| Formula | Symmetry | Case | Functional | Result |
|---|---|---|---|---|
| ordered Ba0.5Ca0.5TiO3 | P4/mmm, #123 | +4.5% shear strain between [110] and [001] | GGA-PBEsol | average distance from each atom to its closest neighbor 2.076 Å; minimum distance from O to its nearest neighbors 1.895 Å; longest O bond length in the first coordination shell 2.017 Å |
| cubic GaIn$_{3}$P$_{4}$ | P$\bar{4}$3m | lattice fixed to that of In$_{3}$GaAs$_{4}$ | GGA-PBEsol | average distance from each atom to its closest neighbor 2.539 Å; average distance from the P site to its 4 nearest neighbors 2.593 Å |
| monoclinic AlGa$_{3}$N$_{4}$ | Cm | ε$_{biax}$ = -3% in the (010) plane, all other strains zero | GGA-PBE | average distance from each atom to its closest neighbor 1.897 Å; minimum distance from Al to its nearest neighbors 1.869 Å; longest Al bond length in the first coordination shell 1.886 Å |
| hexagonal SbBN$_{2}$ | P$\bar{6}$m2 | lattice fixed to that of AlBN$_{2}$ | rev-vdW-DF2 | average distance from each atom to its closest neighbor 1.663 Å; average distance from the Sb site to its 3 nearest neighbors 1.663 Å |
| monoclinic NbTaHf$_{6}$C$_{8}$ | C2/m | ε$_{biax}$ = -4.5% in the (001) plane, all other strains zero | r2SCAN meta-GGA | average distance from each atom to its closest neighbor 2.204 Å; minimum distance from Hf to its nearest neighbors 2.215 Å; longest Hf bond length in the first coordination shell 2.269 Å |
| monoclinic Hg$_{2}$Pb$_{2}$SeTe$_{3}$ | Cm | lattice fixed to that of Cd$_{2}$Hg$_{2}$SeTe$_{3}$ | GGA-PBE | average distance from each atom to its closest neighbor 2.852 Å; average distance from the Pb site to its 4 nearest neighbors 3.078 Å |
| cubic Cd$_{4}$Te$_{3}$Se | P$\bar{4}$3m | under +1.8% shear between [001] and [110] | GGA-PBEsol | average distance from each atom to its closest neighbor 2.718 Å; minimum distance from Cd to its nearest neighbors 2.669 Å; longest Cd bond length in the first coordination shell 2.807 Å |
| AuBr | P42/ncm | -2.25% uniaxial strain along [100], other dimensions held | PBE+D3(BJ) | average distance from each atom to its closest neighbor 2.495 Å; minimum distance from Br to its nearest neighbors 2.495 Å; longest Br bond length in the first coordination shell 2.495 Å |
| rhombohedral Cs$_{6}$OCl$_{4}$ | R$\bar{3}$c | lattice fixed to that of Cs$_{6}$OBr$_{4}$ | GGA-PBEsol | average distance from each atom to its closest neighbor 3.101 Å; average first-shell bond length around the Cl site 3.685 Å |
| 1T-zirconium disulfide | - | lattice fixed to that of SnS$_{2}$ | PBE+D3(BJ) | average distance from each atom to its closest neighbor 2.566 Å; average distance from the Zr site to its 6 nearest neighbors 2.566 Å |
| GeSi5N8 | Pm | -3% biaxial strain in the (010) plane, other dimensions held | r2SCAN meta-GGA | average distance from each atom to its closest neighbor 1.701 Å; minimum distance from Si to its nearest neighbors 1.679 Å; longest Si bond length in the first coordination shell 1.728 Å |
| trigonal Al$_{2}$BiLaO$_{6}$ | P$\bar{3}$m1 | lattice fixed to that of LaYAl$_{2}$O$_{6}$ | GGA-PBEsol | average distance from each atom to its closest neighbor 1.931 Å; average distance from the Bi site to its 6 nearest neighbors 2.322 Å |
| orthorhombic tin monosulfide | Cmcm | lattice fixed to that of SnSe | rev-vdW-DF2 | average distance from each atom to its closest neighbor 2.579 Å; average distance from the S site to its 5 nearest neighbors 2.936 Å |
| tetragonal BiRuSr$_{2}$O$_{6}$ | P4/mmm | lattice fixed to that of Sr$_{2}$RuNbO$_{6}$ | GGA-PBE | average distance from each atom to its closest neighbor 2.127 Å; average distance from the Bi site to its 6 nearest neighbors 2.029 Å |
| tetragonal Ga$_{2}$AlP$_{3}$ | I$\bar{4}$m2 | ε$_{biax}$ = +3% in the (001) plane, all other strains zero | GGA-PBEsol | average distance from each atom to its closest neighbor 2.406 Å; minimum distance from Al to its nearest neighbors 2.407 Å; longest Al bond length in the first coordination shell 2.407 Å |
| RuTa3O8 | R-3 | on the lattice of RuIr3O8 | GGA-PBEsol | average distance from each atom to its closest neighbor 1.980 Å; average distance from the Ta site to its 6 nearest neighbors 1.985 Å |
| orthorhombic hafnium titanate | Pmmm | under +4.5% shear between [100] and [010] | GGA-PBE | average distance from each atom to its closest neighbor 2.009 Å; minimum distance from Ti to its nearest neighbors 1.970 Å; longest Ti bond length in the first coordination shell 2.065 Å |
| monoclinic Cu$_{2}$Ir$_{2}$MoW$_{3}$ | Pm | ε$_{biax}$ = +3% in the (010) plane, all other strains zero | r2SCAN meta-GGA | average distance from each atom to its closest neighbor 2.700 Å; minimum distance from Cu to its nearest neighbors 2.703 Å; longest Cu bond length in the first coordination shell 2.916 Å |
| rhombohedral AlInPAs | R3m | ε$_{biax}$ = -1.5% in the (0001) plane, all other strains zero | GGA-PBEsol | average distance from each atom to its closest neighbor 2.448 Å; minimum distance from As to its nearest neighbors 2.429 Å; longest As bond length in the first coordination shell 2.545 Å |
| copper(I) bromide | - | freestanding sheet, lattice fixed to that of CuI | GGA-PBE | average distance from each atom to its closest neighbor 2.537 Å; thickness between the outermost atoms 2.961 Å; average distance from the Br site to its 4 nearest neighbors 2.537 Å |
| orthorhombic SnSiSe$_{4}$ | Cmmm | lattice fixed to that of SnGeSe$_{4}$ | GGA-PBE | average distance from each atom to its closest neighbor 2.601 Å; average distance from the Si site to its 6 nearest neighbors 2.570 Å |
| ZrSSe | - | sheet | GGA-PBE | average distance from each atom to its closest neighbor 2.634 Å; thickness between the outermost atoms 3.256 Å; cell length a 3.640 Å; average distance from the Zr site to its 6 nearest neighbors 2.660 Å |
| EuOs4Sb12 | Im-3 | +3% uniaxial strain along [111], other dimensions held | GGA-PBE | average distance from each atom to its closest neighbor 2.723 Å; minimum distance from Sb to its nearest neighbors 2.670 Å; longest Sb bond length in the first coordination shell 3.070 Å |
| tetragonal AlPbS$_{2}$F | P4/mmm | under +2.25% shear between [001] and [100] | GGA-PBEsol | average distance from each atom to its closest neighbor 2.309 Å; minimum distance from Al to its nearest neighbors 1.876 Å; longest Al bond length in the first coordination shell 1.876 Å |
| tetragonal PbZrSr$_{2}$O$_{6}$ | P4/mmm | lattice fixed to that of Sr$_{2}$TiPbO$_{6}$ | GGA-PBEsol | average distance from each atom to its closest neighbor 2.191 Å; average distance from the Zr site to its 6 nearest neighbors 2.024 Å |
| tetragonal SnTiBa$_{2}$O$_{6}$ | P4/mmm | ε$_{biax}$ = +1.5% in the (001) plane, all other strains zero | GGA-PBE | average distance from each atom to its closest neighbor 2.217 Å; minimum distance from Sn to its nearest neighbors 2.063 Å; longest Sn bond length in the first coordination shell 2.141 Å |
| rhombohedral lanthanum gallate | R$\bar{3}$c | lattice fixed to that of GdGaO$_{3}$ | GGA-PBE | average distance from each atom to its closest neighbor 2.061 Å; average distance from the La site to its 6 nearest neighbors 2.584 Å |
| vanadium disulfide | - | freestanding sheet | GGA-PBE | average distance from each atom to its closest neighbor 2.364 Å; thickness between the outermost atoms 2.980 Å; cell length a 3.178 Å; average distance from the V site to its 6 nearest neighbors 2.364 Å |
| monoclinic Hg$_{2}$YKCl$_{8}$ | Cm | lattice fixed to that of KYCd$_{2}$Cl$_{8}$ | GGA-PBEsol | average distance from each atom to its closest neighbor 2.597 Å; average first-shell bond length around the Hg site 2.652 Å |
| willemite-II Si3N4 | I-43d | +2% biaxial strain in the (001) plane, other dimensions held | GGA-PBEsol | average distance from each atom to its closest neighbor 1.769 Å; minimum distance from N to its nearest neighbors 1.769 Å; longest N bond length in the first coordination shell 1.772 Å |
| SnCdS2 | P4/mmm | +3% uniaxial strain along [100], other dimensions held | r2SCAN meta-GGA | average distance from each atom to its closest neighbor 2.810 Å; minimum distance from Sn to its nearest neighbors 2.810 Å; longest Sn bond length in the first coordination shell 2.858 Å |
| cubic carbon | Fd$\bar{3}$m | ε$_{biax}$ = +3.6% in the (001) plane, all other strains zero | GGA-PBEsol | average distance from each atom to its closest neighbor 1.575 Å; minimum distance from C to its nearest neighbors 1.575 Å; longest C bond length in the first coordination shell 1.575 Å |